Ir<sub>2</sub>AlGaO<sub>8</sub> (Imm2) by DFT (PBEsol) -> average volume per atom 10.0 Å³/atom
D019 Ni<sub>3</sub>Sn, Li<sub>Sn</sub> center, substitution level 1/6 by hybrid DFT (HSE06) -> D(E) averaged from about 0.4 eV below to about 0.4 eV above E<sub>F</sub> 0.565 states/eV per atom
ScHfCo4 (F-43m), neutral Hf vacancy, 24-atom cell by DFT (r2SCAN) -> average outward breathing displacement of the defect's nearest neighbours -0.054 angstrom, maximum host-atom displacement 0.534 angstrom
CoNiB<sub>2</sub> (Pmc2<sub>1</sub>) by DFT (PBEsol) -> B<sub>0</sub> 305 GPa